Computed values

Compound & Space group & Case & Functional & Remark & Result \\
\hline
interstitial H in amorphous In-Mg-O with an In/Mg atomic ratio of 5/1 & - & average over samples & DD-PBE0 & a learned potential made the glass; not checked against measurements & thermodynamic transition level (+1/-1) below E$_C$ (most favorable site per charge state, only hydride configurations at q = -1) -0.97 eV \\
interstitial O in amorphous InGaZnO4 (cooled at 270 K/ps) & - & at a site where it rests at charge 0 as a peroxide ion, with O bonded to Zn at 1.94 Å, Zn at 1.98 Å, and O bonded to Zn at 1.93 Å, In at 2.15 Å & HISS & a learned potential made the glass; not checked against measurements, and a related check on crystals missed; a single hole may be bound too weakly; one site in one model; includes a lasting rearrangement of the glass & (-1/-2) charge transition level below the CBM 1.29 eV; (-1/-2) charge transition level above the VBM 1.95 eV \\
interstitial O in amorphous In-Ga oxide (In:Ga = 2:1) & - & at a site where it rests at charge 0 as a peroxide ion, with O bonded to In at 2.18 Å, In at 2.23 Å, In at 2.26 Å, and O bonded to In at 2.17 Å, In at 2.43 Å, In at 2.56 Å & DD-PBE0 & a learned potential made the glass; not checked against measurements, and a related check on crystals missed; a single hole may be bound too weakly; one site in one model; a lower form of another sort isn't counted & (-1/-2) charge transition level below the CBM 2.03 eV; (-1/-2) charge transition level above the VBM 1.31 eV \\
V_O in amorphous In-Al-Zn-O (In:Al:Zn = 3:1:2 at. ratio) & - & site average & HISS & a learned potential made the glass; not checked against measurements; some of its traps are shallow in r2SCAN, and may ionise in a larger cell & (+2/0) charge transition level below the CBM 0.04 eV; position of the +2/0 charge-state transition below the conduction band bottom, once each charge state has taken any downhill hop -0.16 eV; +2/0 charge transition level below the conduction-band edge, without any site change between charge states 0.25 eV \\
O-site vacancy in 5:1 In:Ti amorphous oxide (cation atomic ratio) & - & average of 3 O sites with 4 nearest-neighbor In & hybrid DFT (HSE06) & a learned potential made the glass; not checked against measurements; the RPA puts such levels lower in energy; single trapped electrons weren't searched, and may be lower in hybrids; leaves out sites that trap nothing; some of its traps are shallow in r2SCAN, and may ionise in a larger cell & +2/0 charge transition level below the conduction-band edge, without any site change between charge states -0.14 eV \\
V_O in amorphous In-Mg-Zn-O (In:Mg:Zn = 3:1:2 at. ratio) & - & site average & DFT (r2SCAN) & a learned potential made the glass; not checked against measurements; the RPA puts such levels lower in energy; leaves out sites that trap nothing, so probably too deep for the whole film; some of its traps are shallow in r2SCAN, and may ionise in a larger cell & (+2/0) charge transition level below the CBM -0.53 eV; position of the +2/0 charge-state transition below the conduction band bottom, once each charge state has taken any downhill hop -0.65 eV; +2/0 charge transition level below the conduction-band edge, without any site change between charge states -0.31 eV \\
substitutional N at the O site in a-InGaZnO with In:Ga:Zn = 3:1:1 & - & on O site, pre-defect bond distances to Zn/In/In = 1.92/2.06/2.08 Å & hybrid DFT (HSE06) & a learned potential made the glass; not checked against measurements, and a related check on crystals missed; a single hole may be bound too weakly; one site in one model; includes a lasting rearrangement of the glass & (+1/0) charge transition level below the CBM 0.31 eV; (+1/0) charge transition level above the VBM 1.84 eV \\
Cl on O's site in amorphous In-Zn oxide (In:Zn = 1:3) & - & mean over sites & DFT (r2SCAN) & a learned potential made the glass; not checked against measurements; some sites trap no further electrons; some of its traps are shallow in r2SCAN, and may ionise in a larger cell & (+1/-1) charge transition level below the CBM -1.48 eV \\
an O vacancy in amorphous Ga-Zn oxide (Ga:Zn = 1:5) & - & 150-atom sample no. 7 & DFT (r2SCAN) & a learned potential made the glass; not checked against measurements; the RPA puts such levels lower in energy & E$_C$ − ε(+2/0) with each charge state at its lowest-energy site -0.36 eV \\
substitutional nitrogen impurity (N_O) in an amorphous oxide of Ga and Zn in the atomic ratio 1:1 & - & in place of an O atom that was bonded to two Ga (1.85, 1.89 Å) and two Zn (2.12, 2.25 Å) & DFT (r2SCAN) & a learned potential made the glass; not checked against measurements, and a related check on crystals missed; a single hole may be bound too weakly; one site in one model; the holes would rather be in the valence band & (+1/0) charge transition level below the CBM 1.74 eV; (+1/0) charge transition level above the VBM -0.14 eV \\
interstitial H in amorphous In-Ge-O with an In/Ge atomic ratio of 5/1 & - & 155-atom supercell, sample 3 & DFT (r2SCAN) & a learned potential made the glass; not checked against measurements; the RPA puts such levels lower in energy & thermodynamic transition level (+1/-1) below E$_C$ (most favorable site per charge state, only hydride configurations at q = -1) -1.29 eV; E$_C$ − ε(+1/-1) with each charge state at its lowest-energy site -0.86 eV \\
substitutional Cl at the O site in a-InGaZnO with In:Ga:Zn = 1:1:2 & - & O site with initial bond lengths O–Zn = 1.93, 2.01, 2.11 Å and O–In = 2.08 Å & HISS & a learned potential made the glass; not checked against measurements; one site in one model; one of its charges may have a lower form; the ion has left its site, so it's more like an interstitial near a neutral vacancy; includes a lasting rearrangement of the glass & (+1/-1) charge transition level below the CBM -0.12 eV \\
O vacancy with one H inside, in amorphous InWO (cation ratio In:W = 5:1) & - & average of 3 sites, each coordinated by 3 In & hybrid DFT (HSE06) & a learned potential made the glass; not checked against measurements; the RPA puts such levels lower in energy; single trapped electrons weren't searched, and may be lower in hybrids; some of its traps are shallow in r2SCAN, and may ionise in a larger cell & (+1/-1) charge transition level below the CBM -0.52 eV; position of the +1/-1 charge-state transition below the conduction band bottom, once each charge state has taken any downhill hop -0.71 eV \\
CuAu-I Ga$_{0.5}$Al$_{0.5}$As & - & germanium atom occupying an aluminum lattice site (GeAl), alloy with ordered site occupancies & DD-RSH-CAM & a lower state may be missing; a charge may not be stable; this method missed its lab check & (+1/0) charge transition level below the CBM 0.19 eV; (0/-1) charge transition level below the CBM 0.03 eV \\
H_i in a-In-Si-Zn-O (In:Si:Zn = 3:1:2) & - & 145-atom supercell, sample 4 & DD-PBE0 & a learned potential made the glass; not checked against measurements & thermodynamic transition level (+1/-1) below E$_C$ (most favorable site per charge state, only hydride configurations at q = -1) -0.26 eV; E$_C$ − ε(+1/-1) with each charge state at its lowest-energy site -0.06 eV \\
F on O's site in amorphous Ga-Zn oxide (Ga:Zn = 1:2) & - & at an O site originally bonded to Ga at 1.77 Å, Zn at 1.90 Å, Zn at 1.96 Å & HISS & a learned potential made the glass; not checked against measurements; one site in one model; the ion has left its site, so it's more like an interstitial near a neutral vacancy & (+1/-1) charge transition level below the CBM -0.15 eV \\
interstitial O in amorphous In-Zn oxide (In:Zn = 5:1) & - & at a site where it rests at charge 0 as a peroxide ion, with O bonded to In at 2.13 Å, In at 2.21 Å, and O bonded to In at 2.14 Å, In at 2.33 Å, In at 2.63 Å & DD-PBE0 & a learned potential made the glass; not checked against measurements, and a related check on crystals missed; a single hole may be bound too weakly; one site in one model; includes a lasting rearrangement of the glass & (0/-1) charge transition level below the CBM 0.18 eV \\
O interstitial defect in amorphous Ga$_2$O$_3$ & - & where at net charge 0 the defect is a peroxide dumbbell, its two O ends bound to Ga at 1.97/1.98 Å and 1.94/1.95 Å respectively & hybrid DFT (HSE06) & a learned potential made the glass; not checked against measurements, and a related check on crystals missed; a single hole may be bound too weakly; one site in one model; includes a lasting rearrangement of the glass & (-1/-2) charge transition level below the CBM 2.03 eV; (-1/-2) charge transition level above the VBM 1.54 eV \\
PbZrO3 & Pbam & Be on Pb's site, on the 4g site with 4 O neighbours at a mean 2.50 Å & hybrid DFT (HSE06) & a charge may not be stable; a lower state may be missing; the host's gap is unsure & (0/-2) charge transition level below the CBM 0.20 eV \\
substitutional N at the O site in a-InGaZnO with In:Ga:Zn = 2:2:1 & - & on a threefold-coordinated O site with Ga (1.86, 1.92 Å) and In (2.17 Å) neighbors in the pristine host & DFT (r2SCAN) & a learned potential made the glass; not checked against measurements, and a related check on crystals missed; a single hole may be bound too weakly; one site in one model & (+1/0) charge transition level below the CBM 0.69 eV; (+1/0) charge transition level above the VBM 0.70 eV \\
substitutional F at the O site in a-InGaZnO with In:Ga:Zn = 1:3:2 & - & on a threefold-coordinated O site with Ga (1.84, 1.85 Å) and Zn (1.99 Å) neighbors in the pristine host & hybrid DFT (HSE06) & a learned potential made the glass; not checked against measurements; one site in one model; one of its charges may have a lower form; the ion has left its site, so it's more like an interstitial near a neutral vacancy; it settled at another place or with other bonds & (+1/-1) charge transition level below the CBM -0.41 eV \\
tellurium-I & - & interstitial nitrogen ($\mathrm{N_{i}}$) & hybrid DFT (HSE06) & an unsure finite-size correction; a lower state may be missing; spin-orbit coupling matters here, and is left out; this method missed its lab check & (0/-1) charge transition level below the CBM 0.33 eV \\
interstitial O in amorphous In-Ga-O with an In/Ga atomic ratio of 1/1 & - & where the defect of charge 0 is a peroxide species, first O coordinated to Ga at 1.90 Å and In at 2.18 and 2.53 Å, second to In at 2.13 and 2.43 Å & hybrid DFT (HSE06) & a learned potential made the glass; not checked against measurements, and a related check on crystals missed; a single hole may be bound too weakly; one site in one model; a lower form of another sort isn't counted & (-1/-2) charge transition level below the CBM 1.56 eV; (-1/-2) charge transition level above the VBM 0.99 eV \\
ordered Sc$_{0.125}$Al$_{0.875}$N & Cm, monoclinic & interstitial tungsten ($\mathrm{W_{i}}$), alloy with ordered site occupancies & r²SCAN with HSE06 band edges & a lower state may be missing; spin-orbit coupling matters here, and is left out; less sure for a partly filled d or f shell; the host's gap may be too narrow & (+1/0) charge transition level below the CBM 1.30 eV \\
substitutional Cl at the O site in a-InGaZnO with In:Ga:Zn = 1:4:1 & - & at the oxygen position bound to gallium at 1.85, 1.90 and 2.13 Å and to zinc at 2.20 Å before defect formation & HISS & a learned potential made the glass; not checked against measurements; one site in one model & (+1/-1) charge transition level below the CBM 0.12 eV \\
interstitial H in amorphous In-Si oxide (In:Si = 5:1) & - & 155-atom sample no. 4 & DD-PBE0 & a learned potential made the glass; not checked against measurements & thermodynamic transition level (+1/-1) below E$_C$ (most favorable site per charge state, only hydride configurations at q = -1) -0.65 eV; E$_C$ − ε(+1/-1) with each charge state at its lowest-energy site -0.27 eV \\
F on O's site in amorphous In-Ga-Zn oxide (In:Ga:Zn = 3:2:1) & - & at an O site originally bonded to Ga at 1.87 Å, Zn at 2.04 Å, Zn at 2.09 Å, In at 2.10 Å & DFT (r2SCAN) & a learned potential made the glass; not checked against measurements; one site in one model; one of its charges may have a lower form; in a larger cell the conduction band may take its electrons; includes a lasting rearrangement of the glass & (+1/-1) charge transition level below the CBM -1.28 eV \\
an O vacancy in amorphous In-Zn oxide (In:Zn = 1:2) & - & mean over sites & hybrid DFT (HSE06) & a learned potential made the glass; not checked against measurements; the RPA puts such levels lower in energy; leaves out sites that trap nothing, so probably too deep for the whole film; some of its traps are shallow in r2SCAN, and may ionise in a larger cell & (+2/0) charge transition level below the CBM -0.31 eV \\
O vacancy with one H inside, in amorphous SnZnO (cation ratio Sn:Zn = 1:1) & - & site average & DFT (r2SCAN) & a learned potential made the glass; not checked against measurements; the RPA puts such levels lower in energy; some of its traps are shallow in r2SCAN, and may ionise in a larger cell & (+1/-1) charge transition level below the CBM -0.70 eV; position of the +1/-1 charge-state transition below the conduction band bottom, once each charge state has taken any downhill hop -0.92 eV \\
interstitial H in amorphous In-Sn oxide (In:Sn = 9:1) & - & 153-atom sample no. 3 & HISS & a learned potential made the glass; not checked against measurements & thermodynamic transition level (+1/-1) below E$_C$ (most favorable site per charge state, only hydride configurations at q = -1) -0.97 eV; E$_C$ − ε(+1/-1) with each charge state at its lowest-energy site -0.79 eV \\
3R-MoS2 & R3m & Cr on Mo's site & DD-RSH-CAM & less sure for a partly filled d or f shell; a charge may not be stable; this method missed its lab check & (-1/-2) charge transition level below the CBM 0.15 eV \\
ordered Hf$_{0.5}$Zr$_{0.5}$O$_2$ & Cmmm, orthorhombic & interstitial zinc ($\mathrm{Zn_{i}}$) & DD-RSH-CAM & a lower state may be missing; a charge may not be stable; this method missed its lab check & (+2/+1) charge transition level below the CBM 0.71 eV; (+1/0) charge transition level below the CBM 0.51 eV \\